Computed values

Compound & Symmetry & Functional & Result \\
\hline
Li3VF6 & Pna21 & r2SCAN+U & energy above hull 0.0 meV/atom; density 3.07 g/cm³ \\
Ba$_{6}$Si$_{2}$O & P2$_{1}$/c, monoclinic & DFT (r2SCAN) & distance to the next valence band 0.00 eV \\
CsCN5 & P21/c & r2SCAN + SOC & valence spin splitting 0.00 meV; valence spin splitting coefficient α 0.00 eV Å; conduction spin splitting 0.00 meV; conduction spin splitting coefficient α 0.00 eV Å \\
Ti$_{2}$Rh$_{5}$GaB$_{2}$ & P4/mbm, tetragonal & DFT (r2SCAN) & electrons per atom (filled shells, Ga 4p) 2.3; band centre from the Fermi level (filled shells, Ga 4p) -4.22 eV; electrons per atom (filled shells, B 2p) 2.5; band centre from the Fermi level (filled shells, B 2p) -5.10 eV \\